Simulation summary

At the HSEsol level, Nb substituting for Ta (next to 4 Co and 8 Ru) in Ta2Ru5Co in P4/mmm (25% Nb) shows a D(E) averaged from about 0.4 eV below to about 0.4 eV above EF of 0.818 states/eV per atom.

At the DFT (LDA) level, a neutral H interstitial in BaScIrO6 in P312 (27-atom cell) shows a D(E) averaged from about 0.4 eV below to about 0.4 eV above EF of 0.686 states/eV per atom, a spin polarisation near the Fermi level of 7.34 %, a cell spin magnetic moment of 2.268 μB and a largest on-site spin moment of 0.850 μB.

According to vdW-DF-cx, a neutral Cu vacancy (site 2 of 3) in Cu4 S1 Te2 in P21/m, no. 11 (28-atom cell) has a D(E) averaged from about 0.4 eV below to about 0.4 eV above EF of 0.514 states/eV per atom.

According to TM, a neutral Ta vacancy in Mo1 Ta1 W2 in F-43m, no. 216 (32-atom cell) has a D(E) averaged from about 0.4 eV below to about 0.4 eV above EF of 0.591 states/eV per atom.

According to TASK, Al1 Ga1 Ir1 Zr1 in Cmc21, no. 36 has a D(E) averaged from about 0.4 eV below to about 0.4 eV above EF of 0.401 states/eV per atom.

At the DFT-PBEsol level, Cl substituting for C (site 2 of 2) in C4 N1 Ti5 in R-3m, no. 166 (1 in 16) shows a D(E) averaged from about 0.4 eV below to about 0.4 eV above EF of 0.275 states/eV per atom.

At the MS1 level, In substituting for Ag (6-fold site) in Ag5 Y1 in F-43m, no. 216 (1 in 20) shows a D(E) averaged from about 0.4 eV below to about 0.4 eV above EF of 0.449 states/eV per atom.

According to DFT-PBEsol, the neutral Nb self-interstitial in Ba3 Nb2 O9 Y1 in P-3m1, no. 164 (30-atom cell) has a D(E) averaged from about 0.4 eV below to about 0.4 eV above EF of 0.234 states/eV per atom.

According to MS-B86bl, B substituting for N (site 7 of 7) in Hf1 N7 Ti4 Zr2 in R3m, no. 160 (4.76% B) has a D(E) averaged from about 0.4 eV below to about 0.4 eV above EF of 0.359 states/eV per atom.

At the DFT-PBEsol level, Pt substituting for Au (next to 4 Al, 1 Au and 5 Mn) in Al1 Au3 Mn2 in P4mm, no. 99 (1 in 12) shows a D(E) averaged from about 0.4 eV below to about 0.4 eV above EF of 0.535 states/eV per atom, a spin polarisation near the Fermi level of -40.18 %, a cell spin magnetic moment of 32.06 μB and a largest on-site spin moment of 3.930 μB.

At the DFT-r2SCAN level, Ir1 Ru4 in P-6m2, no. 187 shows a D(E) averaged from about 0.4 eV below to about 0.4 eV above EF of 0.804 states/eV per atom.

At the DFT-HSE06 level, Zn substituting for Nb in A15 niobium-germanium (1 in 24) shows a D(E) averaged from about 0.4 eV below to about 0.4 eV above EF of 0.676 states/eV per atom.